Calculated properties

## tetragonal IrOsPSiTh(001) (P4/nmm)
PET-MAD, on structures that it relaxed and DFT didn't results
remark: on the Th side of (001), with the saddle 0.74 eV below the gas
dissociative adsorption barrier of gas-phase N2 (MLIP, on MLIP-relaxed structures): 0.00 eV

## orthorhombic HoOsSi(101) (Pnma)
PET-MAD (on structures that it relaxed, not DFT) results
dissociative adsorption barrier of gas-phase N2 (MLIP, on MLIP-relaxed structures): 0.00 eV
activation energy for N2* dissociation (ML potential energies and geometries): 1.28 eV

## cubic ErIr2Sc(110) (Fm-3m)
PET-MAD (on structures that it relaxed, not DFT) results
dissociative adsorption barrier of gas-phase N2 (MLIP, on MLIP-relaxed structures): 0.36 eV
activation energy for N2* dissociation (ML potential energies and geometries): 1.12 eV

## CaTc3Rh3P4 (P-6m2), (20-21) surface
PET-MAD (on structures that it relaxed, not DFT) results
dissociative adsorption barrier of gas-phase N2 (MLIP, on MLIP-relaxed structures): 0.47 eV
activation energy for N2* dissociation (ML potential energies and geometries): 1.87 eV

## orthorhombic AsNbRu(210) (Pnma)
PET-MAD (on structures that it relaxed, not DFT) results
dissociative adsorption barrier of gas-phase N2 (MLIP, on MLIP-relaxed structures): 0.84 eV
activation energy for N2* dissociation (ML potential energies and geometries): 1.58 eV

## hexagonal IrSnZr(11-21) (P-62m)
PET-MAD (on structures that it relaxed, not DFT) results
dissociative adsorption barrier of gas-phase N2 (MLIP, on MLIP-relaxed structures): 0.30 eV
activation energy for N2* dissociation (ML potential energies and geometries): 1.29 eV

## ThRhAs (P63/mmc), (11-20) surface
PET-MAD, on structures that it relaxed and DFT didn't results
remark: on (11−20), nearest to As and Rh
dissociative adsorption barrier of gas-phase N2 (MLIP, on MLIP-relaxed structures): 1.01 eV
activation energy for N2* dissociation (ML potential energies and geometries): 1.63 eV
energy of the N2 dissociation transition state, optimised and evaluated with a machine-learned interatomic potential: 1.01 eV
N2 dissociation final-state energy EFS (adjacent fragments, ML potential energies and geometries): 0.07 eV

## NdIr2Si2 (I4/mmm), (001) surface
PET-MAD (on structures that it relaxed, not DFT) results
dissociative adsorption barrier of gas-phase N2 (MLIP, on MLIP-relaxed structures): 0.00 eV
activation energy for N2* dissociation (ML potential energies and geometries): 1.07 eV

## hexagonal InLaRh(11-21) (P-62m)
PET-MAD, on structures that it relaxed and DFT didn't results
remark: on the LaRh side of (11−21), nearest to Rh
dissociative adsorption barrier of gas-phase N2 (MLIP, on MLIP-relaxed structures): 0.13 eV
activation energy for N2* dissociation (ML potential energies and geometries): 0.67 eV
energy of the N2 dissociation transition state, optimised and evaluated with a machine-learned interatomic potential: 0.13 eV
N2 dissociation final-state energy EFS (adjacent fragments, ML potential energies and geometries): -1.05 eV

## tetragonal Er2MgNi2(110) (P4/mbm)
PET-MAD (on structures that it relaxed, not DFT) results
dissociative adsorption barrier of gas-phase N2 (MLIP, on MLIP-relaxed structures): 0.00 eV
activation energy for N2* dissociation (ML potential energies and geometries): 0.16 eV